Simulation summary

At the r2SCAN level, PdAuAl2 [C2/m] shows a volume of 16.0 Å3/atom.